Calculated properties

When a vacancy of Ti in anatase TiO2 (I41/amd) (net spin 1 μB at charge -3 and 0 μB at charge -4) is calculated with r2SCAN (remark: one charge is never the lowest (negative U); this method missed its lab check), the (3-/4-) thermodynamic transition level above the valence band edge is 0.42 eV and the (3-/4-) thermodynamic transition level below the conduction band edge is 2.10 eV.